{"formula": "Cs2 O6 Os1 Sr1", "sg": "Fm-3m, no. 225", "xc": "hybrid DFT (HSE06)", "formation energy [eV/atom]": -1.56}
{"formula": "Hf3 Te8 W1", "sg": "P-6m2, no. 187", "xc": "DFT (LDA)", "remark": "doubtful: it includes the strain energy of another functional's geometry", "formation energy [eV/atom]": -0.47}
{"formula": "Ga2 Pd1 Rh1 Ti2", "sg": "P-6m2, no. 187", "xc": "DFT (r2SCAN)", "resistivity times mean free path, ρλ (along c) [10⁻¹⁶ Ω m²]": 8.439}
{"formula": "Co2 Ni1 Ru2", "sg": "P2/m, no. 10", "case": "-1% equibiaxial strain in (001)", "xc": "DFT-PBEsol", "net magnetic moment [μB/atom]": 0.72}
{"formula": "C8 Pb1 Si7", "sg": "R3m, no. 160", "xc": "LC-ωPBE+SOC", "computed smallest direct gap [eV]": 6.592}
{"formula": "Nb1 P2 Y1", "sg": "R-3m, no. 166", "xc": "PET-MAD-S 1.6 (machine-learned potential)", "shear modulus (Hill average) [GPa]": 59.86, "Young's modulus (Hill average) [GPa]": 154.1, "elastic constant C11 [GPa]": 201.7, "elastic constant C12 [GPa]": 66.02, "elastic constant C13 [GPa]": 96.55, "elastic constant C33 [GPa]": 166.0}
{"formula": "CsKPbF6", "sg": "P312", "xc": "CAM-B3LYP", "computed band gap [eV]": 8.98}
{"formula": "C1 O6 Sr2 W1", "sg": "P-1, no. 2", "xc": "MACE-MPA-0 (machine-learned potential)", "lowest optical phonon at the zone centre (negative if imaginary) [cm⁻¹]": -511.9}